## near-interface N_Si in SiO2/4H-SiC (polar faces), 0.6 Å into the 4H-SiC from interface 2, the C face, (000-1), of 4H-SiC against SiO2, at a site bonded to 4 C
DFT-HSE06 results
remark: one site in one model; one charge is only metastable; includes a wider rearrangement of the stack; its depth differs with its charge; this method missed its lab check
thermodynamic charge-state transition energy (+3/+2) measured from the valence band top of 4H-SiC: -1.39 eV
energy of the 4H-SiC CBM above the +3/+2 transition level: 4.53 eV
E(+3/+2) − EV, with EV of amorphous SiO2: 0.96 eV
EC − Et (+3/+2, a-SiO2): 6.51 eV
thermodynamic charge-state transition energy (+2/+1) measured from the valence band top of 4H-SiC: -0.74 eV
energy of the 4H-SiC CBM above the +2/+1 transition level: 3.87 eV